First-principles data

optPBE-vdW predicts that Cd substituting for Au in CaAuBi (Cmc21) (1 in 8) has a N(E) within ~0.4 eV of E_F of 0.335 states/eV per atom. DFT-HSE06 predicts that In (I4/mmm) has a N(E) within ~0.4 eV of E_F of 0.378 states/eV per atom. DFT-r2SCAN gives a neutral missing Co atom (v_{Co}) in monoclinic Bi2CoTi4 (C2/c) (cell size N_atoms = 28) a N(E) within ~0.4 eV of E_F of 0.965 states/eV per atom. DFT-PBEsol predicts that substitutional S on the Te site (S_{Te}) in orthorhombic Sc7Te (Cmcm) (1 of 4 replaced) (remark: doubtful: it relaxed to a cell whose proportions differ from the given one's by over 8%) has a N(E) within ~0.4 eV of E_F of 1.326 states/eV per atom. r²SCAN+SOC predicts that Pd3Ni5Ge4 (Pm) has a N(E) within ~0.4 eV of E_F of 0.478 states/eV per atom. DFT (LDA) predicts that trigonal CoSiTi (P31m) has a N(E) within ~0.4 eV of E_F of 0.737 states/eV per atom. DFT-PBEsol predicts that a neutral missing Ba atom (v_{Ba}) in tetragonal AgBaGa6 (P4/mmm) (cell size N_atoms = 32) (remark: doubtful: the average over energy may be far from the value at the Fermi level itself, and can even change the other way) has a N(E) within ~0.4 eV of E_F of 0.312 states/eV per atom. DFT-HSE06 predicts that In substituting for Ge (12-fold site) in V10Ge7 (P-31m) (1 in 14) (remark: doubtful: this method may have relaxed the cell to another structure than the given one) has a N(E) within ~0.4 eV of E_F of 0.450 states/eV per atom. r²SCAN+rVV10 gives hexagonal Cr2Mo3N5 (P-6m2) a N(E) within ~0.4 eV of E_F of 0.660 states/eV per atom. DFT-HSE06 gives a neutral Ca vacancy in CaTi2Ir3 (P4/mmm) (54-atom cell) a N(E) within ~0.4 eV of E_F of 0.358 states/eV per atom. DFT-PBEsol predicts that a neutral Sr self-interstitial (Sr_{i}) in trigonal IrO6RuSr (P312) (cell size N_atoms = 27) (remark: doubtful: the moment doesn't fit the electron count, so bands are partly filled on this k-mesh) has a N(E) within ~0.4 eV of E_F of 0.579 states/eV per atom, a spin polarization P close to the Fermi level of 5.78 %, a net magnetic moment of the simulation cell (spin only) of 4.72 μ_B and a maximum atom-resolved spin moment of 0.875 μ_B. rev-vdW-DF2 gives A15 V3Ge (Pm-3n) a N(E) within ~0.4 eV of E_F of 1.292 states/eV per atom.